{"compound": "CsAcSSe(11-20) surface", "space_group": "R3m", "system": "t_film = 6.7 Å", "method": "DFT (r2SCAN)", "ionization potential [eV]": 4.0}